First-principles data

* SnCdCuAgSe4 [I-4, tetragonal]: the study of doping limits (r²SCAN, against HSE06's band edges) n-type Fermi-level pinning position below the conduction band edge -0.15 eV, p-type Fermi-level pinning energy above the valence-band maximum 0.35 eV
* Bi4Te3S3 [R3m]: the study of doping limits (r²SCAN+rVV10, against HSE06's band edges) n-type Fermi-level pinning position below the conduction band edge -0.30 eV
* Ga4GeSb2S [I-42m, tetragonal]: the study of doping limits (r²SCAN+rVV10, against HSE06's band edges) n-type Fermi-level pinning position below the conduction band edge 0.47 eV, p-type Fermi-level pinning energy above the valence-band maximum 0.22 eV
* ErCu2ScTe4 [P2/m]: the study of doping limits (r²SCAN+rVV10, against HSE06's band edges) n-type Fermi-level pinning position below the conduction band edge 0.69 eV, p-type Fermi-level pinning energy above the valence-band maximum -0.45 eV
* ZnCu2O4 [I41/amd, tetragonal]: the study of doping limits (r²SCAN, against HSE06's band edges) n-type Fermi-level pinning position below the conduction band edge -0.31 eV, p-type Fermi-level pinning energy above the valence-band maximum 0.38 eV
* Bi2GeSe4 [R3m, rhombohedral]: the study of doping limits (r²SCAN+rVV10, against HSE06's band edges) n-type Fermi-level pinning position below the conduction band edge 0.363 eV, p-type Fermi-level pinning energy above the valence-band maximum 0.34 eV
* Zn2HgSe3 [Cc, monoclinic]: the study of doping limits (r²SCAN+rVV10, against HSE06's band edges) n-type Fermi-level pinning position below the conduction band edge -0.10 eV, p-type Fermi-level pinning energy above the valence-band maximum -0.30 eV, doping limit (lesser of n-type and p-type) -0.30 eV
* Sr3CaS4 [Cmmm]: the study of doping limits (r²SCAN, against HSE06's band edges) n-type Fermi-level pinning position below the conduction band edge -1.181 eV, p-type Fermi-level pinning energy above the valence-band maximum -0.33 eV
* ordered CdTe0.25Se0.75 [Pmm2, orthorhombic]: the study of doping limits (r²SCAN+rVV10, against HSE06's band edges) n-type Fermi-level pinning position below the conduction band edge -0.74 eV, p-type Fermi-level pinning energy above the valence-band maximum -0.19 eV
* ZnBa2P2 [Ibam, orthorhombic]: the study of doping limits (r²SCAN, against HSE06's band edges) n-type Fermi-level pinning position below the conduction band edge 0.113 eV, p-type Fermi-level pinning energy above the valence-band maximum -0.11 eV
* InBa2O3F [P4/nmm, tetragonal]: the study of doping limits (r²SCAN, against HSE06's band edges) n-type Fermi-level pinning position below the conduction band edge 1.19 eV, p-type Fermi-level pinning energy above the valence-band maximum 0.49 eV
* BaDyCuTe3 [Cmcm]: the study of doping limits (r²SCAN, against HSE06's band edges) n-type Fermi-level pinning position below the conduction band edge 0.33 eV, p-type Fermi-level pinning energy above the valence-band maximum -0.31 eV, doping limit (lesser of n-type and p-type) -0.31 eV